{"formula": "ZrI4(g) + 2 Si2H6(g) → ZrSi2(s) + 2 SiI2(g) + 6 H2(g)", "xc": "optB88-vdW//rev-vdW-DF2", "remark": "this method missed its lab check, putting depositions too far uphill", "electronic energy change of the reaction, ΔE [eV]": 2.70, "ΔG_rxn (200 °C, each gas at 1 bar) [eV]": -0.27, "ΔG_rxn (300 °C, each gas at 1 bar) [eV]": -0.82, "ΔG_rxn (400 °C, each gas at 1 bar) [eV]": -1.38}
{"formula": "[Y(C2H6O7P2)(H2O)7]⁺ = [Y(C2H5O7P2)(H2O)6] + H2O + H⁺ (aqueous)", "case": "ligand, in any protonation state: 1-hydroxyethane-1,1-diphosphonate", "xc": "r²SCAN-D4/SMD//B3LYP-D4 with no outer waters and a literature proton hydration energy", "remark": "the same calculation in ωB97M-V/SMD missed its lab check; the method's mean absolute error on like measurements is 4.0 log units", "acid dissociation constant (pKa) at 25 °C": 3.6}
{"formula": "cubic Y2O3", "sg": "Ia-3", "case": "Hf on Y's site next to interstitial O, in its lowest form at each charge", "xc": "HSE06 hybrid DFT", "remark": "not checked against measurements", "relaxation volume at charge -1, Fermi level at the top of the valence band [Å3]": 0.3, "charge-state -1 relaxation volume, Fermi level pinned to the conduction band edge [Å3]": -4.3, "minimum dE_f/dε over defect orientations for biaxial tensile strain in the (001) plane, q = -1, EF at the VBM [meV/%]": -8, "largest (most positive) strain derivative of the formation energy among defect orientations, (001) biaxial tension, charge state -1, Fermi level at the valence band maximum [meV/%]": 0, "minimum ∂E_form/∂ε over orientations, uniaxial tension along [110] with lateral relaxation, charge state -1, Fermi level at Ev [meV/%]": -25, "maximum strain derivative of the defect formation energy over orientations, uniaxial tension along [110], charge state -1, Fermi level at the VBM [meV/%]": 25}
{"formula": "hexagonal tungsten monocarbide", "sg": "#187", "case": "point defect Ir_{i}", "xc": "r2SCAN meta-GGA", "remark": "not checked against measurements", "dissolution energy of Ir, referenced to bulk Ir [eV]": 11.65}